We ran r²SCAN on an In atom (bonded to 5 O at 2.04 to 2.55 Å) in amorphous In-Ga-Zn oxide (In:Ga:Zn = 10:1:1) (defect-free, quenched sample 7) (remark: such values missed their lab check, which had only other elements; a learned potential made the glass) and found that its ¹¹⁵In quadrupolar coupling constant C_Q is 304 MHz and its EFG tensor asymmetry is 0.51. When the point defect Ir(i) in ZB GaAs (charge +2, spin 1/2, about Cs symmetry, nucleus: As with 4 Ga at 2.45 to 2.46 Å, 6.16 Å from the atom with the most spin, mean of 2 alike) is calculated with PBEsol on HSE06 geometries, the arsenic-75 quadrupolar coupling constant C_Q is 13.9 MHz and the Voronoi spin population of the atom is 0.018 electrons. When an O atom (bonded to 2 Ga and 2 Zn; to 2 Ga and 1 Zn without the defect; 3.26 Å from the defect) at interstitial H (charge +1; as a hydroxyl; nearest metals Ga at 2.3 Å, Zn at 2.6 Å, Zn at 2.6 Å, Ga at 3.0 Å and Zn at 3.3 Å) in a-Ga-Zn-O (cation ratio Ga:Zn = 2:1) is calculated with HSE06 on r2SCAN geometries (remark: such values missed their lab check; a learned potential made the glass), the ¹⁷O quadrupole coupling C_Q (eQV_zz/h) is -3.21 MHz. When the Mg(Zr)–V(O) complex in monoclinic ZrO2 in No. 14 (charge +1, spin 1/2, on the O site with 3 Zr at a mean 2.09 Å, about C1 symmetry, nucleus: Zr with 7 O at 2.09 to 2.34 Å, 3.9 Å from the atom with the most spin) is calculated with HSE (remark: this charge is never the stable one), the Voronoi spin population of the atom is -0.002 electrons and the N_d↑ − N_d↓ in the atom's PAW sphere is -0.001 electrons.